First-principles data

formula & space group & method & Fermi-level density of states [per eV per atom] \\
\hline
DyCoC2 & Amm2 & DFT-r2SCAN & 0.34 \\
orthorhombic Ti₂WSi₆ & C222, No. 21 & DFT-r2SCAN & 0.25 \\